formula; symmetry; functional; average volume per atom [Å³ per atom]
Mg6As; R-3, rhombohedral; r²SCAN; 21.4
AgMn2AlTe4; C2; r2SCAN+rVV10; 28.6